Simulation summary

Within r2SCAN+rVV10, In31NbSb32 [P-43m, No. 215] is found to have a magnetic moment of 0.00 μB/atom.
Within r²SCAN, Co3FeNi3 [R3m, No. 160] is found to have a largest atomic magnetic moment of 2.86 μB, a net magnetization of 1.60 T and an absolute spin polarisation at the Fermi level of 70 %.
Rb5Se4Tl [P2_1/m, No. 11] was studied in r2SCAN+rVV10, where its magnetic moment equals 0.00 μB/atom.
Within PBEsol, BTa4Zn [P4/mcc, No. 124] is found to have a magnetic moment of 0.00 μB/atom.
Within r²SCAN, MoW [Fd-3m, No. 227] is found to have a mass density of 14.72 g/cm³, a ΔE vs. competing phases of 7 meV/atom, an atomization energy per atom of 6.80 eV per atom and a DOS at the Fermi level of 0.51 per eV per atom.
Within r2SCAN+rVV10, against HSE06's band edges, copper incorporated on the magnesium sublattice in C20F28MgN2 [P-1, No. 2] is found to have a donor ionization energy ΔED from the conduction band edge of 5.06 eV, an acceptor level above the VBM of 2.27 eV, a deepest defect level measured from the nearest band edge of 2.27 eV, a peak emission energy Eem of the defect of 2.48 eV and a defect capture barrier Eb (classical) of 5.06 eV.
LiInSnO4 [P4122] was studied in r2SCAN+rVV10, where its bulk modulus B equals 127 GPa.
Within r2SCAN+rVV10, S2SeZn3 [Cc, No. 9] is found to have a shear modulus of 33 GPa and an E of 87 GPa.
Within r2SCAN+rVV10, Hf6N3Zn [P2_1/m, No. 11] is found to have a mass density of 12.96 g/cm³, a ΔE vs. competing phases of 94 meV/atom, an atomization energy per atom of 6.87 eV per atom and a DOS at the Fermi level of 0.44 per eV per atom.
CaMoO4 [C2/m, No. 12] was studied in HSE06, where its magnetic moment equals 0.00 μB/atom.
Within HSE06, Bi2Si3O9 [P63/m] (remark: without LO-TO splitting) is found to have a highest phonon wavenumber at q = 0 (without LO–TO splitting) of 1083 cm⁻¹.
Cu3Au-type Pd3Sn was studied in PBEsol, where its E_form equals -0.54 eV per atom.